DFT results

We ran PET-MAD-S 1.6 (machine-learned potential) on Pt3Cu2 (space group R-3m) and found that its elastic constant C44 is 61.48 GPa, its Poisson's ratio (Hill average) is 0.336, its longitudinal speed of sound in a polycrystal is 4.342 km/s, its transverse speed of sound in a polycrystal is 2.160 km/s and its elastic Debye temperature is 299.8 K.

We ran r2SCAN meta-GGA on AlFeNi2C (space group P4/mmm) (remark: doubtful) and found that its elastic constant C44 is 71.56 GPa, its Poisson's ratio (Hill average) is 0.296, its longitudinal speed of sound in a polycrystal is 6.972 km/s, its transverse speed of sound in a polycrystal is 3.753 km/s and its elastic Debye temperature is 568.0 K.

When TaNb4Ga3 (space group I4/mcm) is calculated with PET-OMAD-S (machine-learned potential), the elastic constant C44 is 61.38 GPa, the Poisson's ratio (Hill average) is 0.273, the longitudinal speed of sound in a polycrystal is 5.400 km/s, the transverse speed of sound in a polycrystal is 3.017 km/s and the elastic Debye temperature is 392.9 K.

When MoZnInF6 (space group P312) is calculated with MACE-MPA-0 (machine-learned potential), the elastic constant C44 is 9.47 GPa, the Poisson's ratio (Hill average) is 0.325, the longitudinal speed of sound in a polycrystal is 3.501 km/s, the transverse speed of sound in a polycrystal is 1.781 km/s and the elastic Debye temperature is 225.8 K.